Computed values

Q: What does PW91 give for HfZrCl₆ (P312) (6 GPa)?
A: The density of states within about 0.2 eV of the Fermi level is 0.679 states/eV per atom.

Q: What does rigid-ion Morse (force field) give for Sr₂ZrTiO₆ (Amm2) (remark: doubtful; without LO-TO splitting)?
A: The top optical phonon is 963 cm⁻¹.

Q: What does PBEsol give for Al₄PAs₃ (Amm2)?
A: The energy of formation is -0.46 eV per atom.

Task: estimate the LDA result for Ta₂Si₃C₃Sn₂ (R3m).
Answer: energy of formation 0.42 eV per atom